1. the reaction H2O2* → 2 OH* on Rh(111) precovered with 9.9 CO per nm², 1.01 nm² cell: optB88-vdW//rev-vdW-DF2 (remark: the same calculation in rev-vdW-DF2 missed its lab check on clean surfaces' barriers; the clean surface's value is doubtful) change in transition-state energy from the clean surface, with both energies relative to the gas 0.03 eV
2. *Ir(CH₂CHCH₂)₃ → *Ir(CH₂CHCH₂)₂(CH₂CHCH) + *H on CO*-precovered Ir(111), 5.6 CO* nm⁻², A = 1.61 nm²: optB88-vdW//rev-vdW-DF2 (remark: the same calculation in rev-vdW-DF2 missed its lab check on clean surfaces' barriers; the barrier may be too high, as the path starts above the reactants' lowest state; the clean surface was searched harder than the layer; it binds differently on the clean surface) change in transition-state energy from the clean surface, with both energies relative to the gas 0.63 eV